Simulation summary

r2SCAN gives La₂Sr₃As₄ [Pnma] (spin-paired calculation) a calculated energy band gap of 0.89 eV.